At the r2SCAN on a learned potential's paths level, v_Al migration in D022 Al3Ti (path: the easiest that leads in all three directions) shows a 3D migration barrier of 1.35 eV.

At the r2SCAN+rVV10 on a learned potential's paths level, v_Cl migration in PtK2Cl4 in P4/mmm (ion charge: -1, path: the easiest that leads in all three directions) shows a 3D migration barrier of 2.14 eV.